At the harmonic transition-state theory on optB88-vdW//rev-vdW-DF2 level, RuCl2(CO)3* + AlCl2* → RuCl(CO)3* + AlCl3* on RuAl(110) (Al/Ru termination) (remark: the same calculation in rev-vdW-DF2 missed its lab check on barriers; the saddle has no imaginary mode on a rigid slab) shows a log10 of the forward rate constant in s⁻¹ (200 °C, per site at unit coverages) of 10.0, a log10 of the forward rate constant in s⁻¹ (300 °C, per site at unit coverages) of 10.5, a log10 of the forward rate constant in s⁻¹ (400 °C, per site at unit coverages) of 10.8 and a log10 of the backward rate constant in s⁻¹ (300 °C, per site at unit coverages) of 4.8. According to DFT (r2SCAN), an O atom (bonded to 4 In; 2.94 Å from the defect) at an O vacancy holding two H (charge +2; as one H on metal and a hydroxyl; the missing O was bonded to 3 In and 1 Ga; nearest metals Ga at 1.8 Å, In at 2.2 Å, In at 2.5 Å, In at 2.8 Å and In at 3.6 Å) in In-Ga-Zn oxide (amorphous, 10:1:1 metal atomic ratio) (remark: such values missed their lab check; a learned potential made the glass; includes a lasting rearrangement of the glass) has a quadrupole coupling C_Q of ¹⁷O of -2.54 MHz and a field-gradient asymmetry η of 0.69. According to r²SCAN+rVV10, F adsorbed on clean Au(111), coverage 4.6 nm⁻² (periodic surface cell, 0.87 nm² in area) (remark: this method missed its lab check on level shifts) has a work function of 6.54 eV and a change in work function from the unmodified surface of 1.27 eV. According to r²SCAN on HSE06 geometries, the Ti<sub>Hf</sub>–F<sub>O</sub> center in HfZrO<sub>4</sub> [Pc, No. 7] (polar orthorhombic phase, Hf and Zr in alternate (001) planes, charge -1, spin 1, on the O site with 2 Hf and 1 Zr at a mean 2.11 Å, about C1 symmetry, nucleus: O with 1 Hf at 2.10 Å, 2 Zr at 2.13 to 2.18 Å and 1 Ti at 2.20 Å, 2.2 Å from the atom with the most spin) (remark: in a test radical the isotropic part was over 25% off the all-electron value) has an isotropic ¹⁷O hyperfine coupling a of -0.47 MHz and an axial ¹⁷O hyperfine coupling b (A∥ = a + 2b) of -1.16 MHz. According to optB88-vdW//rev-vdW-DF2, atomic I on IrSi(011), Si termination, axis convention b < a < c, precovered by 8.9 Cl per nm² (slab area 1.57 × 10⁻¹⁴ cm² per cell) (remark: the same calculation in rev-vdW-DF2 missed its lab check on clean surfaces) has an adsorption energy (negative if bound) of -1.96 eV and a change in adsorption energy from the clean surface (positive if weaker) of 0.60 eV. At the HSE06 on r²SCAN geometries level, an O atom (bonded to 3 In and 1 Zn; 3.59 Å from the defect) at an O vacancy (charge +2; the missing O was bonded to 1 In, 1 Ga and 2 Zn; nearest metals In at 2.2 Å, Zn at 2.3 Å, Ga at 2.5 Å, Zn at 2.6 Å and In at 3.6 Å) in In-Ga-Zn oxide (amorphous, 3:2:1 metal atomic ratio) (remark: such values missed their lab check; a learned potential made the glass; includes a lasting rearrangement of the glass) shows a quadrupole coupling C_Q of ¹⁷O of 2.76 MHz. According to r²SCAN+rVV10, a single Sn adatom on α-cristobalite SiO2(101) with 2.4 OSiMe3 and 2.4 OH per nm² (unreacted with the surface) (remark: this method missed its lab check; an atom lies within the surface) has a binding energy against the free atom (positive if bound) of 0.69 eV. At the rev-vdW-DF2 level, scission of surface-bound (CH3)2NNH2 into surface-bound N(CH3)2 and NH2 on Rh(111) predosed with F to 9.9 atoms/nm² (1.01 nm² cell) (remark: this method missed its lab check on clean surfaces' barriers; the barrier may be too high, as the path starts above the reactants' lowest state; any barrier to entering the layer is left out) shows an energy of the transition state relative to the gas-phase reactant of -1.78 eV. At the hybrid DFT (HSE06) level, Sb<sub>Y</sub> in cubic Y<sub>2</sub>O<sub>3</sub> [Ia-3, No. 206] (Y site type: 6 × O at mean 2.28 Å, spin polarization 0 μB at q = -2 and 1 μB at q = -3) (remark: it has rearranged away from the named sites; one charge is never the lowest (negative U)) shows a mass-weighted displacement ΔQ between the charge states (-2/-3) of 8.81 amu^½ Å and a largest displacement of an atom between the charge states (-2/-3) of 0.73 Å. At the RPBE on PBEsol geometries level, Pd on Ir's site at the 1/2⟨110⟩ edge dislocation in Ir [Fm-3m] (Burgers vector 1/2⟨110⟩, line along ⟨112⟩, glide plane (111), one defect per 9.4 Å of line) (remark: the same calculation in r2SCAN missed its lab check in other metals) shows a binding energy to the dislocation (positive if they attract) of 0.48 eV. According to DFT (r2SCAN), an O atom (bonded to 2 Ga and 1 Zn at 1.84 to 1.97 Å) (the lower in coupling of 2 such) in amorphous Ga-Zn mixed oxide with a molar Ga-to-Zn ratio of 1:1 (defect-free quenched configuration #3) (remark: such values missed their lab check; a learned potential made the glass) has a quadrupole coupling C_Q of ¹⁷O of 5.98 MHz and a field-gradient asymmetry η of 0.32. At the LAK on r²SCAN geometries level, a Ga atom (neighbours O at 1.83, 1.84 and 1.94 Å; H at 1.54 Å; nearest metal Ga at 2.91 Å; 1.54 Å from the defect) at interstitial H (charge -1; as H on metal; nearest metals Ga at 1.5 Å, Ga at 2.6 Å, Ga at 3.4 Å, Ga at 3.4 Å and Ga at 3.5 Å) in Ga<sub>2</sub>O<sub>3</sub> in the amorphous state (remark: such values missed their lab check; a learned potential made the glass; usually not the lowest form at this charge) shows a quadrupole coupling C_Q of ⁷¹Ga of -25.1 MHz and a field-gradient asymmetry η of 0.77. According to r²SCAN on HSE06 geometries, the Sc<sub>Hf</sub>–N<sub>O</sub> center in ferroelectric orthorhombic HfO<sub>2</sub> (charge +3, spin 1/2, on the O site with 3 Hf at a mean 2.10 Å, about C1 symmetry, nucleus: O with 4 Hf at 2.12 to 2.28 Å, 2.51 Å from the atom with the most spin) (remark: the electron may be partly the host's own; in a test radical the isotropic part was over 25% off the all-electron value) has an isotropic ¹⁷O hyperfine coupling a of -5.80 MHz and an axial ¹⁷O hyperfine coupling b (A∥ = a + 2b) of -3.65 MHz. At the r²SCAN+rVV10//rev-vdW-DF2 level, the reaction Ta(CH3)(NH2)Cl2* → Ta(CH3)Cl2* + NH2* on N-terminated ε-TaN(10-11) (remark: this method puts whole depositions too far uphill) shows a reaction energy (each species adsorbed separately) of -0.57 eV. At the HISS level, a vacancy of Si next to interstitial O in zinc-blende SiGe [F-43m] (an ordered alloy, net spin 1 μB at charge -1 and 0 μB at charge -2) (remark: the same atoms are lower as another defect; such barriers missed their lab check, and real ones can be far lower) shows a classical capture barrier from the configuration-coordinate curves (electron capture at charge -1) of 0.01 eV, a Marcus capture barrier (electron capture at charge -1) of 0.01 eV and a Marcus capture barrier (hole capture at charge -2) of 1.34 eV. According to TASK on r²SCAN geometries, heavily manganese-doped ZnO (P63mc, 6.25% of the zinc replaced, 2.6×10²¹ dopant atoms/cm³) (periodic neutral impurities, r2SCAN lattice of the undoped host, spin-orbit coupling neglected) (remark: not checked against measurements; the valence band edge is ill-defined) has a mean energy of the majority-spin Mn d level in the valence band (above the valence band edge) of -0.17 eV, a bottom of the majority-spin Mn d level in the valence band (above the valence band edge) of -0.27 eV, a top of the majority-spin Mn d level in the valence band (above the valence band edge) of -0.04 eV, a filling of the majority-spin Mn d level in the valence band of 100 % and a share on Mn of the majority-spin Mn d level in the valence band of 54 %. According to ωB97M-V/C-PCM//B3LYP-D4 with no outer waters and a literature proton hydration energy, [Ce(C<sub>2</sub>H<sub>7</sub>O<sub>7</sub>P<sub>2</sub>)(H<sub>2</sub>O)<sub>6</sub>]²⁺(aq) ⇌ [Ce(C<sub>2</sub>H<sub>6</sub>O<sub>7</sub>P<sub>2</sub>)(H<sub>2</sub>O)<sub>6</sub>]⁺(aq) + H⁺(aq) (ligand, in any protonation state: 1-hydroxyethane-1,1-diphosphonate) (remark: the same calculation in ωB97M-V/SMD missed its lab check) has a pKa at 25 °C of -5.0. At the DFT (r2SCAN) level, an O atom (neighbours Zn at 1.89 Å (which has 3 O), Zn at 2.07 Å (4 O), In at 2.29 Å (6 O), In at 2.32 Å (5 O); 2.3 Å from the defect) at an O vacancy (charge 0; the missing O was bonded to 5 Zn; nearest metals Zn at 1.7 Å, Zn at 1.8 Å, Zn at 2.0 Å, Zn at 2.1 Å and Zn at 2.5 Å) in amorphous In-Zn mixed oxide with a molar In-to-Zn ratio of 1:2 (remark: not checked against measurements; a learned potential made the glass; it may ionize in a larger cell; with the core hole its sign may differ) shows an initial-state O 1s binding-energy shift (relative to its element's mean in the defect-free film) of 0.26 eV and an initial-state O 1s binding-energy shift (relative to the same atom without the defect) of 0.38 eV. At the RPBE on r²SCAN geometries level, Zn<sub>N</sub> in VN [P-6m2, No. 187] (remark: not checked against measurements; a structure wasn't relaxed in its final electronic state) shows a solution energy (against bulk Zn and N2) of 8.47 eV. At the DFT (r2SCAN) level, a Zn atom (bonded to 4 O; 3.24 Å from the defect) at interstitial H (charge -1; as H on metal; nearest metals In at 1.8 Å, In at 2.1 Å, Zn at 2.2 Å, Zn at 2.4 Å and Zn at 3.2 Å) in amorphous In-Ga-Zn oxide (In:Ga:Zn = 1:1:4) (remark: such values missed their lab check; a learned potential made the glass; usually not the lowest form at this charge) shows a quadrupole coupling C_Q of ⁶⁷Zn of -17.2 MHz and a field-gradient asymmetry η of 0.35. According to ωB97M-V/SMD//B3LYP-D4, the third transition state in the aqueous cleavage of the Si-N bond of SiF3-NHSi(OH)3 (a cluster model of silicon nitride) by water (helped by H3PO4) (3 further explicit waters, etchant at 1 mol/L, associative path; at this point: Si-O forms) has a Si-N Wiberg bond order (bond to the leaving group) of 0.47, an intrinsic atomic orbital charge on the central Si of 2.01 e, an intrinsic atomic orbital charge on the leaving N of -0.97 e and a Si-O Wiberg bond order (forming bond) of 0.04. At the DFT-LDA level, perovskite-type SrZrO<sub>3</sub> co-doped on the Zr sublattice with 1 Sc and 1 Ta per 8 formula units (lowest-energy configuration found, zero stress, space group P-1, pseudocubic axes with a ≤ b ≤ c) (remark: the same calculation in r2SCAN+rVV10 missed its lab check) shows a soft-mode frequency along a of 126 cm-1, a soft-mode frequency along b of 156 cm-1, a soft-mode frequency along c of 161 cm-1, a soft-mode share of the ionic permittivity along a of 0.13, a soft-mode share of the ionic permittivity along b of 0.15 and a soft-mode share of the ionic permittivity along c of 0.20. According to r²SCAN on r²SCAN+rVV10 geometries, one Kr atom in LaAlO<sub>3</sub> in the amorphous state (most favorable site in one cell, center to nearest glass atom 2.11 Å before insertion, shortest contact after insertion 2.89 Å for Kr–O) (remark: not checked against measurements; a learned potential made the glass; bonds of the glass change; counted from a lower form of the glass) has a solution energy (from the free gas, negative if bound) of 1.22 eV. At the r²SCAN+rVV10 level, wurtzite AlN co-doped with In (8.33% of cation sites) and La (8.33% of cation sites) (zero stress, single Al<sub>40</sub>In<sub>4</sub>La<sub>4</sub>N<sub>48</sub> SQS, homogeneous polarization switching via the nonpolar h-BN-like phase) (remark: not checked against measurements) shows a switching barrier of 310.9 meV per formula unit, an energy of the reversed state relative to the start, with the dopants left in place of 3.5 meV per formula unit and a spontaneous polarization (half the charge switched along c) of 125.1 μC/cm².